HSE06 on r2SCAN geometries run on ZnO [P63mc], extrinsic stacking fault on (0001), repeated every 50 Å finished: computed band gap of the perfect crystal = 2.544 eV
HSE06 on r2SCAN geometries run on SiC (silicon carbide) [No. 186], single Shockley stacking fault (4,2) on (0001), 6H polytype, Zhdanov notation read towards the Si face, 3% tensile strain normal to the plane, work against the constant normal stress included, fault spacing 47 Å (remark: not checked against measurements) finished: computed band gap of the perfect crystal = 2.792 eV
HSE06 on r2SCAN geometries run on InP (indium(III) phosphide) [No. 216], twin lamella three spacings thick on (111), two interfaces together, periodic repeat of 51 Å (remark: not checked against measurements) finished: computed band gap of the perfect crystal = 1.350 eV
r2SCAN run on C (carbon) [No. 227], coherent twin boundary on (111), ε_⊥ = −3% (tension positive), energies as enthalpies at the resulting constant normal stress, period 36 Å (remark: not checked against measurements) finished: computed band gap of the perfect crystal = 4.318 eV
r2SCAN run on AlN (aluminum nitride) [No. 186], I2 stacking fault on (0001), with a periodicity of 50 Å (remark: not checked against measurements) finished: computed band gap of the perfect crystal = 4.906 eV
HSE06 on r2SCAN geometries run on InAs (indium(III) arsenide) [No. 216], extrinsic stacking fault on (111), with a periodicity of 56 Å (remark: the cell has little or no gap) finished: computed band gap of the perfect crystal = 0.345 eV
HSE06 on r2SCAN geometries run on GaN [F-43m], extrinsic stacking fault on (111), repeated every 49 Å finished: computed band gap of the perfect crystal = 3.017 eV